Simulation summary

Ni3Fe (I4/mmm), neutral vacant nickel site (Va_{Ni}) (site 2 of 2), 32 atoms per supercell
functional: vdW-DF-cx
remark: doubtful
M_tot per cell: 35.87 μ_B

SbNi2AlO6 (R3), neutral vacant nickel site (Va_{Ni}) (site 1 of 2), 40 atoms per supercell
functional: DFT (PBEsol)
M_tot per cell: 0.000 μ_B
largest atomic spin magnetic moment: 1.517 μ_B

SiGe3O8 (C2), boron substitutional on silicon (B_{Si}), 1 out of 4
functional: PBEsol+D3(BJ)
M_tot per cell: 1 μ_B
largest atomic spin magnetic moment: 0.181 μ_B

Sr2TiSnO6 (I4/m), neutral vacant strontium site (Va_{Sr}), 30 atoms per supercell
functional: DFT (PBE)
remark: doubtful: the moment doesn't fit the electron count, so bands are partly filled on this k-mesh
M_tot per cell: 0.801 μ_B
largest atomic spin magnetic moment: 0.063 μ_B

Y4AsO4Cl (P2/m), nitrogen substitutional on oxygen (N_{O}) (site 1 of 2), dopant: N, 25%
functional: DFT (PBE)
remark: doubtful: the moment doesn't fit the electron count, so bands are partly filled on this k-mesh
M_tot per cell: 0.666 μ_B
largest atomic spin magnetic moment: 0.223 μ_B

bismuth(III) sulfide (Bi2S3) (R-3m), antimony substitutional on sulfur (Sb_{S}) (3-fold site), dopant: Sb, 4.76%
functional: rev-vdW-DF2
M_tot per cell: 0.925 μ_B
largest atomic spin magnetic moment: 0.117 μ_B

KCdSb (P4/nmm), neutral Cd vacancy, 24-atom cell
functional: DFT-LDA
remark: doubtful: the moment doesn't fit the electron count, so bands are partly filled on this k-mesh
M_tot per cell: 0.641 μ_B
largest atomic spin magnetic moment: 0.104 μ_B

zincblende magnesium selenide, gold substitutional on magnesium (Au_{Mg}), 1 out of 27
functional: r2SCAN meta-GGA
M_tot per cell: 1 μ_B
largest atomic spin magnetic moment: 0.261 μ_B

wurtzite InP (P63mc), neutral In vacancy, 36-atom cell
functional: PBE+D3
remark: doubtful: the moment doesn't fit the electron count, so bands are partly filled on this k-mesh
M_tot per cell: 1.498 μ_B
largest atomic spin magnetic moment: 0.239 μ_B

LuScSi2O7 (C2), Ca substituting for Sc, 1 in 4
functional: DFT (PBE)
M_tot per cell: 1 μ_B
largest atomic spin magnetic moment: 0.107 μ_B

alpha-silicon nitride, oxygen substitutional on nitrogen (O_{N}) (site 1 of 4), 1 out of 16
functional: DFT (PBE)
M_tot per cell: 0.999 μ_B
largest atomic spin magnetic moment: 0.297 μ_B

In2GaAlO6 (R3), zinc substitutional on aluminum (Zn_{Al}), 1 out of 4
functional: DFT (PBE)
M_tot per cell: 1 μ_B
largest atomic spin magnetic moment: 0.114 μ_B

LaAuO2 (R-3m), Ni substituting for Au, 25% Ni
functional: r2SCAN meta-GGA
M_tot per cell: 1 μ_B
largest atomic spin magnetic moment: 0.898 μ_B

Ni4MnCu3 (I4/mmm), palladium substitutional on copper (Pd_{Cu}) (next to 4 Cu and 8 Ni), dopant: Pd, 8.33%
functional: DFT (PBE)
M_tot per cell: 20.14 μ_B
largest atomic spin magnetic moment: 3.394 μ_B

CrCo3Si4 (R3), neutral vacant silicon site (Va_{Si}) (next to 6 Co, 1 Cr and 6 Si), 32 atoms per supercell
functional: r2SCAN meta-GGA
remark: doubtful
M_tot per cell: 15.45 μ_B

MgZnO2 (C2/m), neutral vacant zinc site (Va_{Zn}), 48 atoms per supercell
functional: r2SCAN meta-GGA
remark: doubtful
M_tot per cell: 2 μ_B

InAl4Sb5 (P1), neutral Sb vacancy (site 3 of 5), 30-atom cell
functional: DFT (PBEsol)
remark: doubtful: the moment doesn't fit the electron count, so bands are partly filled on this k-mesh
M_tot per cell: 0.777 μ_B
largest atomic spin magnetic moment: 0.105 μ_B

Li2ZrWO6 (R3), N substituting for O (site 1 of 2), 8.33% N
functional: DFT (PBE)
M_tot per cell: 0.997 μ_B
largest atomic spin magnetic moment: 0.471 μ_B

SiGe (P3m1), neutral vacant germanium site (Va_{Ge}), 36 atoms per supercell
functional: HSE06 hybrid DFT
remark: doubtful
M_tot per cell: 0.000 μ_B

TiSiC2 (Cm), antimony substitutional on silicon (Sb_{Si}) (site 4 of 5), dopant: Sb, 20%
functional: DFT (PBE)
remark: doubtful: the moment doesn't fit the electron count, so bands are partly filled on this k-mesh
M_tot per cell: 0.759 μ_B
largest atomic spin magnetic moment: 0.145 μ_B

CrO3 (Ama2), V substituting for Cr, 1 in 8
functional: vdW-DF2
M_tot per cell: 1 μ_B
largest atomic spin magnetic moment: 0.638 μ_B

CdZnS2 (P3m1), nitrogen substitutional on sulfur (N_{S}) (next to 3 Cd and 1 Zn), dopant: N, 5.56%
functional: DFT (PBE)
remark: doubtful
M_tot per cell: 0.329 μ_B
largest atomic spin magnetic moment: 0.083 μ_B

Al2AsSb (P3m1), neutral antisite arsenic on the aluminum sublattice (As_{Al}) (site 6 of 6), 48 atoms per supercell
functional: HSE06 hybrid DFT
M_tot per cell: 0.000 μ_B
largest atomic spin magnetic moment: 0.000 μ_B

Mg3Zn3S5Se (P3m1), gallium substitutional on zinc (Ga_{Zn}) (site 1 of 3), 1 out of 12
functional: PBEsol0
remark: doubtful
M_tot per cell: 0.500 μ_B
largest atomic spin magnetic moment: 0.122 μ_B